Simulation summary

PbSr2 (Pnma)
functional: PBE
magnetic moment: 0.00 μB per atom

B2 AlPt
functional: r2SCAN
bulk modulus: 205 GPa

EuRh2 (Fd-3m)
functional: r2SCAN
magnetic moment: 2.11 μB per atom

FeILiO6 (P312)
functional: r2SCAN
formation energy: -0.98 eV per atom

Br6Cs2FeV (Fm-3m)
functional: r2SCAN+U
formation energy: -1.43 eV per atom

Cs2KSb (Cmcm)
functional: PBE
formation energy: -0.31 eV per atom

Br2GeH2 (C2/c)
functional: rev-vdW-DF2
magnetic moment: 0.00 μB per atom

LiMn3N4V (P-43m)
functional: r2SCAN+rVV10
magnetic moment: 0.00 μB per atom